DFT results

At the optB88-vdW//rev-vdW-DF2 level, the reaction TiI4* → TiI3* + I* on Al-terminated γ-TiAl(110) precovered with 8.8 H per nm² (1.37 nm² cell) (remark: the same calculation in rev-vdW-DF2 missed its lab check on clean surfaces' barriers; it binds differently on the clean surface; DFT didn't follow the whole path; the clean surface's value is doubtful) shows a ΔE<sub>TS</sub> relative to the clean surface (gas-phase reference for both) of -1.68 eV.